Simulation summary

Q: What does WC give for ClNi₂P in #115 ((001) in-plane biaxial strain of +1%)?
A: The average volume per atom is 14.9 Å^3/atom.

Task: estimate the DFT (LDA) result for O₈ScTa₂Y in #3 (+1.5% uniaxial strain parallel to [100]) (remark: doubtful).
Answer: hole eff. mass (directional harmonic avg.) 1.911 mₑ

Task: estimate the DFT-PBE result for GePt₈Si₇ in #6 ((001) in-plane biaxial strain of -2.4%).
Answer: calculated energy gap 0.00 eV

Q: What does WC give for HfMo₂W₂Zr in #44?
A: The density of states within about 0.2 eV of the Fermi energy is 0.489 states/eV per atom.